Simulation summary

According to WC, PbTiO2S in P4mm has a computed direct gap E_g,dir of 1.419 eV.